Ir(CH3C(O)CC(CH3)O)(cod) adsorbed on Ir(111), cod: 1,5-cyclooctadiene; r²SCAN+rVV10//rev-vdW-DF2 (remark: the same calculation in rev-vdW-DF2 missed its lab check); formation energy taking Ir(s), CH4(g), H2O(g) and H2(g) as the reference states: 12.17 eV
surface reaction NH3* + Br* → NH2* + HBr* on the Si-terminated (111) surface of C54 TiSi2; r²SCAN+rVV10//rev-vdW-DF2 (remark: the same calculation in rev-vdW-DF2 missed its lab check); Ea relative to separately adsorbed reactants: 1.22 eV